First-principles data

Calculations on rhombohedral magnesium orthotellurate (R-3) (T/K = 300) with r²SCAN yield a cubic forces at classical thermal displacements percent of harmonic of 13, a four phonon percent of heat carrying phonons scattering of 5 and a tunnelling percent of conductivity of 7. Calculations on orthorhombic magnesium sulfate (Cmcm) (T/K = 300) with r²SCAN yield a cubic forces at classical thermal displacements percent of harmonic of 12, a four phonon percent of heat carrying phonons scattering of 10 and a tunnelling percent of conductivity of 3. Calculations on rhombohedral Al3LiCs2F12 (R-3m) (T/K = 300) with r²SCAN yield a cubic forces at classical thermal displacements percent of harmonic of 16, a four phonon percent of heat carrying phonons scattering of 18 and a tunnelling percent of conductivity of 26. With r²SCAN, we obtain for V2Co2GaSb (I-42d) (at 600 K) a cubic forces at classical thermal displacements percent of harmonic of 19, a four phonon percent of heat carrying phonons scattering of 6 and a tunnelling percent of conductivity of 5.